First-principles data

r²SCAN run on AlZrCN (P4/mmm) finished: volume = 11 Å^3/atom
GGA-PBEsol run on Ag1 Fe1 Li1 Te2 (C2/m), at 6 GPa (remark: not the ground state) finished: net magnetic moment μ = 0.6 Bohr magnetons per atom
LDA run on ordered W0.75Mo0.25O3 (Cmmm) finished: volume = 14 Å^3/atom
MACE-MPA-0 (machine-learned potential) run on Ni3 Ru1 Si8 (Cmmm) finished: minimum optical phonon frequency ω_min at the Γ point (imaginary modes negative) = 68.36 cm-1
GGA-PBE run on Br4 Cs6 O1 (R-3c) finished: volume = 46 Å^3/atom
GLLB-SC run on Ba1 Ge2 Mg1 O8 Sr2 (P-3m1), -3% biaxial strain in the (0001) plane (remark: doubtful) finished: mh* (harmonic average over directions) = 1.708 m_e
r²SCAN run on Nb3Ru2Al7 (Fmmm) finished: computed Eg = 0.0 eV
GGA-PBEsol run on Mn2PtPd5 (P4/mmm), +1.6% biaxial strain in the (110) plane finished: near-Fermi-level density of states (DOS, window half-width ≈ 0.2 eV) = 1.056 states/eV per atom, spin polarization near the Fermi level = 5.04 %, maximum atom-resolved spin moment = 3.848 μB, E_strain = 7.219 meV atom⁻¹, avg. in-plane stress (+ = tension) = 5.065 GPa
non-SCC DFTB (tight binding) run on SiO2 (Fd-3m), +3.6% uniaxial strain along [001] finished: E_strain = 5.834 meV atom⁻¹, stress along the uniaxial loading direction (positive for tension) = 3.350 GPa
rVV10 run on Ge2C3 (R3m), at 2 GPa (remark: doubtful) finished: near-Fermi-level density of states (DOS, window half-width ≈ 0.2 eV) = 0.157 states/eV per atom
GGA-PBEsol run on vacancy-ordered double perovskite rubidium hexachlorotellurate finished: computed smallest valence-to-conduction band gap at the same k-point = 2.710 eV
GGA-PBEsol run on Co6 Cu5 Ru3 (P3m1), -0.5% uniaxial strain along [0001] (remark: doubtful) finished: net magnetic moment μ = 0.5 Bohr magnetons per atom